rhombohedral ordered Sb0.5As2.5Ga2 (No. 160) / DFT (r2SCAN) / density of electronic states g(E) within roughly 0.2 eV on either side of the Fermi level 0.341 states/eV per atom
orthorhombic Au3Cu5 (No. 65), at a pressure of 9 GPa / r2SCAN+SOC / density of electronic states g(E) within roughly 0.2 eV on either side of the Fermi level 0.271 states/eV per atom
cubic La6Al2O (No. 225) / TM / density of electronic states g(E) within roughly 0.2 eV on either side of the Fermi level 0.965 states/eV per atom
tetragonal LaAuAl6 (No. 123) / DFT (LDA) / density of electronic states g(E) within roughly 0.2 eV on either side of the Fermi level 0.291 states/eV per atom
tetragonal nickel monosilicide (No. 129) / DFT (LDA) / density of electronic states g(E) within roughly 0.2 eV on either side of the Fermi level 0.281 states/eV per atom / average Fermi velocity 5.947 10⁵ m/s
tetragonal V5Cr (No. 123) / PBEsol+SOC / density of electronic states g(E) within roughly 0.2 eV on either side of the Fermi level 1.516 states/eV per atom
trigonal Ga2AlPSb2 (No. 156) / LAK / density of electronic states g(E) within roughly 0.2 eV on either side of the Fermi level 0.025 states/eV per atom
tetragonal MoAl4 (No. 87), constrained to the CoAl4 lattice / hybrid DFT (HSE06) / density of electronic states g(E) within roughly 0.2 eV on either side of the Fermi level 0.479 states/eV per atom
ZrV (P4/nmm) / rev-vdW-DF2 / density of electronic states g(E) within roughly 0.2 eV on either side of the Fermi level 1.179 states/eV per atom / average Fermi velocity 2.873 10⁵ m/s
L12 Fe3Pt (No. 221) / LDA (VWN) / density of electronic states g(E) within roughly 0.2 eV on either side of the Fermi level 1.235 states/eV per atom / average Fermi velocity 2.969 10⁵ m/s / near-E_F spin polarization -46.06 % / maximum atom-resolved spin moment 2.658 μB [observed: ordered moment = 2.7 μB (Cu3Au type, for Fe, 4.2 K, atomically ordered)]
rhombohedral CaAu2Si (No. 166), constrained to the CaCu2Si lattice / DFT-PBEsol / density of electronic states g(E) within roughly 0.2 eV on either side of the Fermi level 0.402 states/eV per atom / average Fermi velocity 8.069 10⁵ m/s / Drude plasma energy ħω_p averaged over directions 7.011 eV / in-plane Drude plasma frequency 8.196 eV / unscreened plasma frequency along c 3.623 eV / direction-averaged resistivity scaling figure of merit (ρ_0λ) 9.631 10⁻¹⁶ Ω m²
orthorhombic Ge2SSeTe2 (No. 44) / DFT-PBEsol / density of electronic states g(E) within roughly 0.2 eV on either side of the Fermi level 0.549 states/eV per atom
tetragonal Ag2ZnGeTe4 (No. 121) / r2SCAN+SOC / density of electronic states g(E) within roughly 0.2 eV on either side of the Fermi level 0.058 states/eV per atom
tetragonal SrCuIn2Sn (No. 107), constrained to the SrAgIn2Sn lattice / hybrid DFT (HSE06) / density of electronic states g(E) within roughly 0.2 eV on either side of the Fermi level 0.187 states/eV per atom
rhombohedral Au3B2 (No. 167), constrained to the Pt3B2 lattice / vdW-DF-C09 / density of electronic states g(E) within roughly 0.2 eV on either side of the Fermi level 0.340 states/eV per atom
tetragonal Ba4SnP (No. 123) / MS2 / density of electronic states g(E) within roughly 0.2 eV on either side of the Fermi level 0.621 states/eV per atom
trigonal Pd2GaAl2 (No. 164) / DFT-PBEsol / density of electronic states g(E) within roughly 0.2 eV on either side of the Fermi level 0.235 states/eV per atom / Drude plasma energy ħω_p averaged over directions 5.861 eV / in-plane Drude plasma frequency 6.387 eV / unscreened plasma frequency along c 4.631 eV / direction-averaged resistivity scaling figure of merit (ρ_0λ) 14.13 10⁻¹⁶ Ω m² / basal-plane ρλ 12.03 10⁻¹⁶ Ω m²
rhombohedral SrMgPd2 (No. 166) / HISS / density of electronic states g(E) within roughly 0.2 eV on either side of the Fermi level 0.306 states/eV per atom / average Fermi velocity 8.128 10⁵ m/s
cubic K2ZrTaO6 (No. 225) / SCAN+rVV10 / density of electronic states g(E) within roughly 0.2 eV on either side of the Fermi level 0.512 states/eV per atom
L12 Ni3Mn (No. 221) / LDA+SOC / density of electronic states g(E) within roughly 0.2 eV on either side of the Fermi level 1.357 states/eV per atom / maximum atom-resolved spin moment 2.929 μB / largest orbital moment magnitude on any atom 0.025 μB [observed: ordered moment = 3.2 μB (for Mn, ordered alloy)]
rhombohedral Ba2Ir2Zn (No. 166) / HSEsol / density of electronic states g(E) within roughly 0.2 eV on either side of the Fermi level 0.427 states/eV per atom
orthorhombic TaPd (No. 51) / DFT (LDA) / density of electronic states g(E) within roughly 0.2 eV on either side of the Fermi level 0.909 states/eV per atom / average Fermi velocity 3.763 10⁵ m/s
orthorhombic Ag4Al (No. 65) / DFT (LDA) / density of electronic states g(E) within roughly 0.2 eV on either side of the Fermi level 0.293 states/eV per atom
rhombohedral BaIrH6 (No. 166) / SCAN / density of electronic states g(E) within roughly 0.2 eV on either side of the Fermi level 0.534 states/eV per atom / near-E_F spin polarization -96.13 % / maximum atom-resolved spin moment 0.914 μB